Calculated properties

Calculations on SrAg<sub>2</sub>ZnIn (Imm2) with r2SCAN meta-GGA yield an interband contribution to ε<sub>2</sub> at 3 eV of 4.3 and an interband contribution to ε<sub>2</sub> at 5 eV of 4.3.